Simulation summary

MoTiSe4 (space group P-6m2) by rev-vdW-DF2 -> density of states within about 0.4 eV of the Fermi level 0.319 states/eV per atom
ordered Sn0.5Ge0.25Si0.25(11-20) surface (space group R3m), 6.4 Å slab, dangling bonds saturated with H by GGA-PBEsol -> theoretical band gap 1.20 eV
hcp Re (space group P63/mmc), Mo_Re, 1/36 substitution by MACE-MPA-0 (machine-learned potential) -> substitution energy 0.45 eV
zinc-blende GaN (space group F-43m), (110) surface, 11.1 Å film by GGA-PBEsol -> ionization energy 5.82 eV; vs observed: GaN (P63mc): ionisation energy 7.5 eV (p-type; sum of electron affinity and band gap)